clean W(110) surface, Al atom (bonded to O and 2 C, and to 2 W of the surface) of intact adsorbed AlMe2(OiPr), adsorption density 0.88 nm⁻²
functional: r²SCAN+rVV10
remark: at best metastable, as a reacted form is lower
Al–O bond length: 1.84 Å
minimum bond distance r_min(Al–C): 1.96 Å
length of the longest aluminum–carbon bond: 2.04 Å
minimum adsorbate–substrate bond length d(Al–W): 2.77 Å
d_max(Al–W_surf): 2.79 Å
height relative to the topmost heavy atom of the surface before adsorption: 2.3 Å